Si–O bond-breaking reaction of Si(OSiH3)F2-OSiH3 (SiO2 cluster model) in water with NH2OH as the O-nucleophile, 3 additional explicit H₂O, etchant at 1 mol L⁻¹, associative reaction path by ωB97M-V/C-PCM//B3LYP-D4 (remark: this method missed its lab check) → Δ‡G at 25 °C (greatest increase from the reactants or any preceding local minimum, counting those off the path) 63.0 kJ/mol, per-bond log10 TST rate (rate in s⁻¹) for 1 M etchant at T = 25 °C 1.8
tetragonal GeO2, Ge-site Cu, charge -1, spin 1, about D2h symmetry, nucleus: Cu with 6 O at 1.94 to 1.96 Å, part of the defect and with the most spin by HSE → spin-up minus spin-down electron count in the atom's Voronoi cell 1.144 electrons, local s-channel spin population (PAW-sphere projection) -0.006 electrons, p-projected spin magnetization within the atom's PAW sphere -0.012 electrons, d-orbital spin population in the atom's PAW sphere 1.164 electrons
bare (0001) surface of α-Al2O3, surface Al atom (bonded to 3 O, and to I of the adsorbate; 0.5 Å above the adsorbate-free surface's top heavy atom) beside reacted TiI4 (split into I3Ti (on Al and O) and I (on Al)), θ = 0.73 nm⁻² by r2SCAN ΔSCF on r2SCAN+rVV10 geometries (remark: its lab check passed, but had no case like this; other products may be lower) → aluminum 2p3/2 core-electron binding energy shift (ΔCEBE) from the same level in the substrate -0.93 eV, Al 2p3/2 core-level shift excluding final-state screening, relative to the same line of the substrate -0.90 eV, ΔBE_final(Al 2p3/2) vs. substrate peak -0.03 eV
Y-doped, O-deficient tetragonal HfO2 (P42/nmc) with Y on 6.25% of cation sites and compensating vacancies on 1.56% of O sites, in-plane cell vectors of the polar phase's (111) plane scaled by +2% biaxial strain, own orientation of lowest energy, one special quasi-random Hf30Y2O63 cell by r²SCAN (remark: the same calculation in r2SCAN+rVV10 missed its lab check; the tetragonal cell is distorted, and is tetragonal only on average) → mean static dielectric constant at fixed strain 28.4, out-of-plane static permittivity at fixed strain, fourfold axis about 55° from the film normal 25.2, lowest principal static κ at fixed strain 19.5, second-largest principal static permittivity at constant strain 29.6, ε_max^S (static, largest principal value) 36.2
rhombohedral MoS2, Mo-site Nb by r2SCAN+rVV10 with HSE06 band edges (remark: this method missed its lab check) → highest stable charge state 0.00 e, lowest stable defect charge state -1 e
H/Si(110) (H-capped everywhere but the reacting site), band of the wag of H bonded to two Si (one mode per cell) at the reacting site after the step Si2H5* → SiH* + SiH4(g) (at two bonded surface atoms (Si-Si2H5 and Si-H)), in-plane cell area of 1.3 nm² by rev-vdW-DF2 (remark: the product may have lower forms) → harmonic frequency ω 674 cm^-1
amorphous In-Ga-Zn-O (In:Ga:Zn = 2:1:3), O atom (bonded to 2 In and 2 Zn; 3.65 Å from the defect) at an O vacancy (charge +2; the missing O was bonded to 1 In, 1 Ga and 2 Zn; nearest metals Zn at 2.1 Å, Zn at 2.1 Å, In at 2.4 Å, Ga at 2.6 Å and In at 3.0 Å) by HSE06 on r2SCAN geometries (remark: such values missed their lab check; a learned potential made the glass) → ¹⁷O C_Q -3.56 MHz
amorphous In-Ga-Zn-O (In:Ga:Zn = 1:3:6), O atom (bonded to 1 Ga and 3 Zn at 1.86 to 2.14 Å), sample 1, generated by quenching, no defect introduced by LAK on r2SCAN geometries (remark: such values missed their lab check; a learned potential made the glass) → ¹⁷O C_Q 2.33 MHz